Simulation summary

[DFT (r2SCAN)] low-density a-InGaZnO4 (ρ = 5.53 g/cm³), 11 O atoms (those within 4 Å of the defect) at an O vacancy (charge +2; the missing O was bonded to 2 In and 1 Ga; nearest metals In at 2.4 Å, In at 2.5 Å, Ga at 2.9 Å, Ga at 3.0 Å and Zn at 3.1 Å) (remark: not checked against measurements; a learned potential made the glass; without the cell's charged background, about 0.2 eV higher per unit of positive charge): mean initial-state O 1s binding-energy shift (relative to the same atoms without the defect) = 0.20 eV
[PBEsol ΔSCF on r2SCAN geometries] quartz (silica) (space group No. 154), carbon at the silicon position adjacent to zirconium at the silicon position, charge 0, atom: O with 1 C at 1.36 Å and 1 Zr at 1.97 Å, 1.4 Å from the defect (remark: such values missed their lab check): core-level O 1s binding-energy shift (relative to the perfect crystal) = -0.48 eV